* La4Y2Sb3P in Amm2: PBEsol average DOS within approximately ±0.4 eV of the Fermi level 0.845 states/eV per atom, La2YSb2–La2YP2 mixing energy (P4/mbm endmembers as reference) 18.83 meV per atom
* Zn2MnPN4 in Fmm2, Ge atom occupying a P lattice site, 1-in-4 replacement: r2SCAN a-axis length 6.347 Å, b 6.322 Å, lattice constant c 8.643 Å, mean distance between the dopant and its 4 nearest neighbours 1.853 Å, volume change per atom 1.487 %
* Co2PtNi in I4/mmm: r2SCAN magnetic moment 1.3 μB per atom
* MoAl4 in I4/m, (110) surface, 9.3 Å film: TM work function φ 4.1 eV
* LaSn2Sb in P4/mmm: PBEsol average DOS within approximately ±0.4 eV of the Fermi level 0.613 states/eV per atom
* Pd2Sn in Pnma, (010) surface, 4.3 Å film: BLYP work function φ 4.2 eV
* RbClF in I4/mmm: rSCAN (remark: doubtful) harmonic average of the effective mass of holes over crystal directions 4.008 m0
* rubidium palladium hydride Rb2PdH4 in I4/mmm: HSE06 Hill shear modulus 6.55 GPa, modulus of elasticity (Hill average) 16.91 GPa, C11 21.38 GPa, C12 8.75 GPa, C13 8.58 GPa, C33 27.92 GPa
* hafnium tungsten titanium oxide Hf2WTiO8 in C2, neutral vacancy on the O sublattice (next to 2 Hf and 1 Ti), 36-atom supercell, elemental reference states: r2SCAN formation energy 6.5 eV
* barium platinum germanide BaPtGe in P213, (001)-oriented surface, slab thickness = 10.1 Å: PBEsol average DOS within approximately ±0.2 eV of the Fermi level 0.556 states/eV per atom
* Sc4AuSeS2 in P2/m, neutral Se vacancy, 32-atom cell: PBEsol average DOS within approximately ±0.4 eV of the Fermi level 0.602 states/eV per atom
* hafnium zirconium carbide HfZr4C5 in C2/m, Ti atom occupying a Zr lattice site (site 1 of 2), 1-in-12 replacement: r2SCAN average DOS within approximately ±0.4 eV of the Fermi level 0.138 states/eV per atom
* zirconium molybdenum silicide Zr2Mo3Si4 in P21/c: r2SCAN formation enthalpy -0.7 eV atom⁻¹
* intermetallic Ta2RhAl3 in P63/mmc, Hf atom occupying a Ta lattice site, 1-in-12 replacement: r2SCAN+SOC average DOS within approximately ±0.4 eV of the Fermi level 0.568 states/eV per atom
* (100) In2Al3P2As3 surface in Imm2, slab thickness = 4.1 Å: PBEsol E_vac − E_CBM 3.8 eV
* intermetallic Pt4NiGa in Cmmm: PBEsol magnetic moment 0.1 μB per atom
* zirconium platinum silicide Zr2Pt3Si4 in P21/c, neutral antisite Si on the Pt sublattice (7-fold site), 36-atom supercell, elemental reference states: PBEsol formation energy 1.9 eV
* intermetallic YRh7 in Fm-3m, Ru atom occupying a Rh lattice site (next to 12 Rh), 1-in-28 replacement: optB88-vdW average DOS within approximately ±0.4 eV of the Fermi level 1.037 states/eV per atom
* hafnium cobalt boride HfCo2B2 in I4/mmm: rev-vdW-DF2 average DOS within approximately ±0.4 eV of the Fermi level 0.458 states/eV per atom
* Ag3Cu2Al3 in P3m1, neutral Cu-on-Al antisite (next to 3 Ag and 9 Al), 32-atom cell: WC average DOS within approximately ±0.4 eV of the Fermi level 0.301 states/eV per atom
* Sn5Ge3Si4 in P1, neutral vacancy on the Ge sublattice (next to 1 Ge, 2 Si and 1 Sn), simulation box of 24 atoms: r2SCAN mean radial shift ⟨Δr⟩ of the defect's first neighbours (negative if inward) -0.558 Å, maximum atomic displacement in the host lattice 2.005 Å
* strontium lanthanum copper arsenide SrLaCu2As2 in P-3m1, (11-20)-oriented surface, slab thickness = 8.3 Å: PBEsol (remark: doubtful: the average over energy may be far from the value at the Fermi level itself, and can even change the other way) average DOS within approximately ±0.2 eV of the Fermi level 0.449 states/eV per atom
* indium aluminum arsenide In5Al3As8 in Cm, Zn atom occupying an Al lattice site (site 2 of 3), 1-in-6 replacement: r2SCAN computed maximum bandgap in the neighbourhood of the Fermi energy 0.762 eV, computed energy gap between occupied and unoccupied states 0.000 eV
* Ba2SnBi2 in Immm, (001) surface, 10.2 Å film: PBEsol average DOS within approximately ±0.2 eV of the Fermi level 0.531 states/eV per atom